Simulation summary

We ran r²SCAN on MgPt₃Sr₃ [#63] and found that its absorption cross section per unit volume of a small sphere in water from 400 to 700 nm is 25 μm²/μm³ and its absorption cross section per unit volume of a small sphere in water from 700 to 1350 nm is 8.7 μm²/μm³. We ran r²SCAN on YbAu2In4 [P21/m] and found that its absorption cross section per unit volume of a small sphere in water from 400 to 700 nm is 12 μm²/μm³ and its absorption cross section per unit volume of a small sphere in water from 700 to 1350 nm is 4.1 μm²/μm³.